Computed values

r2SCAN+U predicts that SrMnTeO6 [P312] has a highest phonon frequency of 718 cm-1, a mean phonon frequency of 394 cm-1, a Debye temperature of the mean phonon frequency of 757 K, a widest phonon gap of 80 cm-1, a zero point energy of 73.3 meV/atom and an isochoric specific heat at 298 K of 0.445 J/(g K). DFT-r2SCAN gives BaGa4O7 (barium gallium oxide) [Pmn21] (temperature: 300 K) a frequency below which heat is carried in 100 nm grains (50%) of 68 cm-1 and a frequency below which heat is carried in 100 nm grains (90%) of 339 cm-1.